| Formula | Case | Theory | Remark | Result |
|---|---|---|---|---|
| polar Pca2₁ ZrO2 containing Gd on 6.25% of cation sites together with compensating O-site vacancies on 1.56% of O sites | (111) film, -2% biaxial strain, one Zr30Gd2O63 SQS | r²SCAN+rVV10 | the polar phase is strongly distorted | mean Bader charge of Gd 2.22 e; mean Bader charge of Zr 2.69 e; mean Bader charge of O -1.35 e |
| Gd-doped tetragonal (P42/nmc) Hf0.5Zr0.5O2 with Gd on 6.25% of cation sites and compensating vacancies on 1.56% of O sites | Hf15Zr15Gd2O63 SQS supercell, one configuration, matched to the polar phase's (001) plane at +1% biaxial strain, own lowest-energy orientation | r²SCAN+rVV10 | the tetragonal cell is distorted, and is tetragonal only on average | mean Bader charge of Gd 2.22 e; mean Bader charge of Hf 2.73 e; mean Bader charge of Zr 2.69 e; mean Bader charge of O -1.36 e |